{"compound": "NpSi2", "space_group": "C2/c", "system": "+4.5% biaxial strain in the (001) plane, other dimensions held", "method": "LDA", "remark": "doubtful: the result may have an error that comes from the set-up or the analysis", "largest local spin magnetic moment μ_spin [Bohr magnetons]": 3.482}